Crystal, Space group, Case, Method, Remark, Result
first transition state of Sn-O bond breaking in the aqueous etching of SnO2 by H3PO4 (modeled with the Sn(OH)3-OSn(OH)3 cluster), -, "3 further explicit waters, etchant at 1 mol/L, a path on which the metal first binds the new group; at this point: Sn-O forms and H transfer", ωB97M-V/SMD//B3LYP-D4, the vibrations don't confirm a saddle, Sn-O Wiberg bond order (bond to the leaving group) 0.48
"lone gallium atom on a free-standing one-layer 1T-ZrS2 membrane with two S vacancies, one in each face and as near each other as possible", -, -, rev-vdW-DF2 on r2SCAN+rVV10 geometries, the same calculation in r2SCAN+rVV10 missed its lab check; the empty opening is metastable, "binding energy (at its deepest site, against the free atom, positive if bound) 2.33 eV; energy relative to an adatom on the pristine sheet (at its deepest site) 0.19 eV"
a single Ti adatom on Ag(111) under 1.5% of biaxial compression, -, -, DFT (PBEsol), the same calculation in r2SCAN+rVV10 missed its lab check on metal adatoms, adsorption energy from the free atom (negative if bound) -3.063 eV
diffusion of the pair of substitutional S and a vacancy on Al sites along the Σ3 (112)[1-10] symmetric tilt grain boundary in CsCl-type RhAl, -, -, DFT (PBEsol), not checked against measurements, segregation energy from the same defect in bulk RhAl (negative if bound) -0.99 eV
otherwise H-saturated Si(110) surface, -, "band of the Si-H stretch of SiH bonded to Ge and two Si (one mode per cell) beside the reacting site before the step SiH2Cl2(g) → SiH2Cl* + Cl* (at two bonded surface atoms (bare Si and bare Ge)), cell area 1.3 nm²", rev-vdW-DF2, -, mean length of the stretching bonds 1.511 Å
cubic calcium fluoride, Fm-3m, "defect pair of the H interstitial and La substituting for Ca, charge 0, C4v symmetry, local vibrational mode: the highest of 2, mainly a stretch of La-H", PBEsol at r2SCAN's lattice, -, harmonic wavenumber 1057 cm-1
chlorine incorporated in place of oxygen in the amorphous In2O3 network, -, "at an O position whose bonds to In were 2.05, 2.11, 2.20 and 2.23 Å long before the defect was created", HSE06 (relaxed in HSE06), a learned potential made the glass; not checked against measurements; one site in one model, "Fermi level, counted upwards from the conduction band minimum, at which the ion takes two electrons and parts into a neutral O vacancy and a distant ion (charge +1) 0.61 eV"
non-crystalline Al2O3 layer over a non-crystalline InGa3Zn2O8 underlayer, -, O atom (bonded to 2 Al at 1.74 to 1.82 Å and 1 Ga at 1.83 Å; 4.8 Å from the defect's centre; 0.2 Å into the amorphous Al2O3 from the interface) at an O vacancy (charge 0; 0.2 Å into the amorphous InGa3Zn2O8 from the interface) in a stack, r2SCAN ΔSCF on HSE06 geometries, atoms' shifts narrowly missed their lab check; one small model of the interface, core-level O 1s binding-energy shift (relative to the mean line inside the amorphous Al2O3 without the defect) -0.01 eV
4H-silicon carbide, P63mc, "defect pair of antisite Si on the C sublattice and antisite C on the Si sublattice, 4H polytype, charge 0, on the Si site with 4 C at 1.88 to 1.89 Å and the C site with 4 Si at 1.88 to 1.90 Å, atom: C with 3 C at 1.65 to 1.66 Å and 1 Si at 1.85 Å, part of the defect", HSE06 ΔSCF on r2SCAN geometries, such values missed their lab check, core-level C 1s binding-energy shift (relative to the mean over C's sites in the perfect crystal) 2.33 eV
orthorhombic titanium disilicide, Fddd, "random distribution of Zr on the Ti sublattice, Ti-site fraction 19%, overall site fraction 6.2/100", r2SCAN on PBEsol geometries, -, rough share of the projected density of states at the Fermi level (on Ti) 71 %; rough share of the projected density of states at the Fermi level (on Si) 19 %; rough share of the projected density of states at the Fermi level (on Zr) 10 %
the aqueous cleavage of the Zr-N bond of ZrF3-NH2 (a cluster model of the oxidised surface of a nitride of Zr) by HF with H3O⁺, -, "3 further explicit waters, etchant at 1 mol/L, its parts already together, a path on which the metal first binds the new group", r2SCAN-D4/SMD//B3LYP-D4, "this method missed its lab check; the metal has fewer neighbors than in many solids, so may react far more easily than its film; the metal may hold too few waters; ωB97M-V's barriers on metals are below measured ones", "Gibbs energy barrier at 25 °C (largest rise from the reactants or any minimum reached first) 50.8 kJ/mol; log10 of the Eyring rate per bond in s⁻¹ (25 °C, 1 mol/L of preassociated etchant) 3.9"
"clean InN(0001) 2x2, In adatom model", -, "reaction Ga(C2H5)3(g) → Ga(C2H5)2* + C2H5* (dissociative adsorption; Ga(C2H5)2 goes to the In adatom and C2H5 to the In rest atom) at an adatom and the nearest rest atom (bare In and bare In), 1.30 nm² surface cell", r2SCAN+rVV10, this method missed its lab check on barriers; a barrierless path may exist; a lower path may exist, activation barrier (from the adsorbed state) 0.26 eV; transition-state energy (relative to the separated reactants) -1.22 eV; reverse barrier 0.27 eV; overall barrier (largest rise from any state to a later one) 0.26 eV
rock-salt TiN, Fm-3m, "V migration by the vacancy mechanism, path: the lowest for long-range travel, on Ti's site, paired with a vacancy of Ti", DFT (r2SCAN), not checked against measurements, migration barrier 3.69 eV
Ge(111) with a monolayer of H (one on each outermost Ge atom), -, "etch step (*Ge)GeF3 + H2O(g) → *GeH + GeF3(OH)(g) (H2O breaking the last Ge-Ge back bond), 1.25 nm² surface cell", HSE06-D3(BJ)//r2SCAN+rVV10 with a ωB97M-V cluster correction, not checked against measurements, "adsorption energy before reaction (negative if bound) -0.32 eV; reaction energy (from the separated reactants to the separated products) 0.70 eV; reaction energy (from the separated reactants to the adsorbed products, before desorption) 0.42 eV; desorption energy of the gaseous product 0.28 eV"
rutile tin dioxide, -, "C substituting for O, defect charge -1, spin moment 1 μ_B, 1×10²⁰ defects per cm³, phonon-electron scattering not included", r2SCAN + T-matrix and Boltzmann transport, this method missed its lab check on dopants that give free carriers; the defect's scattering is probably a little low; leaves out scattering by the defect's spin or reorientation, lattice thermal conductivity at 300 K (perpendicular to c) 37.1 W/(m K); lattice thermal conductivity at 300 K (along c) 53.7 W/(m K)
"gallium zinc oxide (amorphous, 2 Ga per 1 Zn)", -, "Ga atom (bonded to 4 O at 1.83 to 1.90 Å) (the 2nd highest in coupling of 3 such), quenched, defect-free, sample ID 6", LAK on r2SCAN geometries, such values missed their lab check; a learned potential made the glass, quadrupole coupling C_Q of ⁷¹Ga 12.6 MHz